| compound | symmetry | system | theory | remark | result |
|---|---|---|---|---|---|
| Cl adsorbed on free-standing single-layer InSe | - | - | hybrid DFT (HSE06) | the same atoms are lower as another defect; such values missed their lab check | transition level above valence band (0/-1) 1.51 eV; transition level below conduction band (0/-1) 0.76 eV; transition level relative to the vacuum level (0/-1) -4.93 eV |
| InP | - | Mo_i defect | r²SCAN+rVV10 with HSE06 band edges | a lower state may be missing; less sure for a partly filled d or f shell | transition level above valence band (+2/+1) 0.56 eV; transition level below conduction band (+2/+1) 0.86 eV |
| monoclinic HfO2 | P21/c | interstitial H next to interstitial O, in its lowest form at each charge | DD-r²SCAN | the pair may not be bound; not checked against measurements | transition level above valence band (+2/+1) 0.91 eV; pressure coefficient of the transition level's height above the valence band (+2/+1) -35 meV/GPa; pressure coefficient of the transition level's depth below the conduction band (+2/+1) 43 meV/GPa |
| interstitial O in amorphous In-Ga-Zn-O with an In:Ga:Zn atomic ratio of 10:1:1 | - | at a site where it rests at charge 0 as a peroxide ion, with O bonded to In at 2.09 Å, In at 2.24 Å, and O bonded to Zn at 2.06 Å, In at 2.14 Å | DFT (r2SCAN) | a learned potential made the glass; not checked against measurements, and a related check on crystals missed; one site in one model | transition level above valence band (0/-2) 0.55 eV |